Li$_7$UO$_6$ (R3, No. 146) / r2SCAN+U / electron band mass 4.10 mₑ